Simulation summary

Q: What does DFT (LDA) give for GeSi₆C in Amm2?
A: The formation energy is 0.23 eV/atom.

Task: estimate the DFT (r2SCAN) result for Sc₄PTeSeS in P2/m.
Answer: formation energy -1.79 eV/atom

Task: estimate the RPA@r²SCAN result for Ca₂PbO₃ in P-3m1 (remark: doubtful: it includes the strain energy of another functional's geometry).
Answer: formation energy -2.48 eV/atom

Q: What does DFT-PBEsol give for TaAlSi in P3112?
A: The formation energy is -0.39 eV/atom.

Q: What does DFT (r2SCAN) give for In₂Al₅P₅Sb₂ in R3m?
A: The formation energy is -0.43 eV/atom.

Task: estimate the vdW-DF2 result for ScBiGa₂O₆ in P-3 (remark: doubtful: it includes the strain energy of another functional's geometry).
Answer: formation energy -2.20 eV/atom

Task: estimate the DFT (r2SCAN) result for CsLiO₂ in C2/c.
Answer: formation energy -1.33 eV/atom

Q: What does PET-OMat-S (machine-learned potential) give for Bi₂Sb₂Se₃Te₃ in Imm2?
A: The formation energy is -0.04 eV/atom.

Task: estimate the DFT (r2SCAN) result for Sr₂In₃GaO₈ in R-3m.
Answer: formation energy -2.19 eV/atom

Task: estimate the PET-OMAD-S (machine-learned potential) result for TaVAl₆ in Cmmm.
Answer: formation energy -0.29 eV/atom

Task: estimate the WC result for LiInGeSe₄ in I-4.
Answer: formation energy -0.60 eV/atom

Task: estimate the hybrid DFT (HSE06) result for YGeTaO₆ in P-31m.
Answer: formation energy -2.81 eV/atom